Simulation summary

LiNbO3 (R3c, No. 161), LiNbO3-type structure, in biaxial tension in (11-20), equal strains in the plane, free along its normal by r²SCAN → small-strain biaxial modulus 255 GPa